Computed values

When tungsten aluminum boride MAB phase is calculated with r2SCAN (remark: metallic, and in good metals electrons carry most of the heat), the electronic thermal conductivity by Wiedemann Franz at 300 K is 37 W/(m K), the bulk over shear modulus is 1.53, the longitudinal sound speed is 6.57 km/s, the transverse sound speed is 3.88 km/s, the mean sound speed is 4.30 km/s, the Debye temperature is 567 K and the minimum lattice thermal conductivity is 1.6 W/(m K).